Computed values

A Nb atom occupying a Hf lattice site neighboring an interstitial F atom in monoclinic hafnium oxide (charge -1, spin 1/2, about C1 symmetry, nucleus: O with 2 Hf at 2.04 to 2.05 Å and 1 Nb at 2.09 Å, 2.09 Å from the atom with the most spin) was studied in PBEsol on HSE06 geometries, where its ¹⁷O Fermi contact term equals 2.12 MHz, its ¹⁷O anisotropic hfi parameter (A∥ − a)/2 equals -3.49 MHz and its N↑ − N↓ in the atom's Voronoi cell equals 0.033 electrons.